Computed values

1. LaIr<sub>2</sub>Zn<sub>2</sub> (I4/mmm): DFT-PBEsol C33 188.8 GPa, C44 4.04 GPa, VRH Poisson's ratio 0.447
2. Lu3O (P63/mcm): hybrid DFT (HSE06) (remark: without LO-TO splitting) top zone-centre optical mode 452 1/cm
3. HgZn<sub>4</sub>SSe<sub>4</sub> (I-4m2): PET-OMat-S (machine-learned potential) C44 33.97 GPa, VRH Poisson's ratio 0.305, longitudinal wave velocity of the polycrystalline aggregate 3.962 km/s, transverse elastic wave velocity in the polycrystal 2.099 km/s, Debye temperature (elastic) 241.5 K
4. SnS<sub>2</sub>O<sub>8</sub> (C2/m), external pressure of 2 GPa: evGW0@r2SCAN calculated band gap 6.36 eV
5. MoMn<sub>2</sub>Al<sub>5</sub> (I4/mmm): DFT (r2SCAN) (remark: doubtful) mean atomic volume 14.1 Å^3/atom
6. YNiAl<sub>4</sub>Si<sub>2</sub> (R-3m): hybrid DFT (HSE06) calculated band gap 0.00 eV
7. Ga5N2Sb3 (Cm): optPBE-vdW (remark: doubtful: it includes the strain energy of another functional's geometry) formation enthalpy 0.06 eV atom⁻¹
8. ScAsRu2O6 (C2/m): MACE-MPA-0 (machine-learned potential) mean atomic volume 11.3 Å^3/atom
9. Al2 Ga1 In1 P4 (#160): rSCAN mean atomic volume 21.6 Å^3/atom
10. Ca6W2N6O (R-3), at 9 GPa: r2SCAN+rVV10 threshold energy for strong absorption (10 per micrometer) 1.880 eV, optical reflectance for 589 nm light 26.34 %, n(589 nm) 2.911, 589 nm extinction coefficient 0.715, n(193 nm) 1.983, 193 nm extinction coefficient 1.453
11. Ga<sub>7</sub>N<sub>5</sub>P<sub>2</sub> (I-4m2): DFT (r2SCAN) electronic density of states near the Fermi level (within about 0.4 eV) 0.063 states/eV per atom
12. EuMgBi<sub>2</sub> (I4/mmm): HISS total magnetic moment per atom 1.75 Bohr magnetons per atom